Calculated properties

## a-SiO2 with an OH site density of 4.1 sites/nm², reaction O-H* + HfCpCl3 → O-Hf(C5H5)Cl2* + HCl (HfCpCl3 = trichloro(cyclopentadienyl)hafnium) at a full inhibitor layer of bis(dimethylamino)dimethylsilane (bound by SiMe2(NMe2)2 + H* → SiC4H12N* + C2H7N; 2.1 per nm²), 1.45 nm² cell, gas at 10 Pa
transition-state theory on ωB97M-V//r²SCAN+rVV10 results
remark: not checked against measurements; one patch of a glass that a learned potential made; the slab has a lower form; with estimated vibrations
log10 of the net turnover frequency in s⁻¹ at 150 °C, neglecting competing reactions: -4.1
log10 of the net turnover frequency in s⁻¹ at 250 °C, neglecting competing reactions: -3.9
log10 of the net turnover frequency in s⁻¹ at 350 °C, neglecting competing reactions: -3.7